α-cristobalite SiO2(101) with 4.9 single silanols per nm², reaction O-H* + SiH3Me → O-SiH2Me* + H2 (first ligand exchange), 1.63 nm² cell | transition-state theory on HSE06-D3(BJ)//r2SCAN+rVV10 with a CCSD(T) cluster correction (remark: r2SCAN+rVV10 missed its lab check on barriers) | log10(k<sub>f</sub>/s⁻¹) at 300 °C starting from the adsorbed pre-reaction complex -4.0 | log10(k<sub>f</sub>/s⁻¹) at 400 °C starting from the adsorbed pre-reaction complex -1.8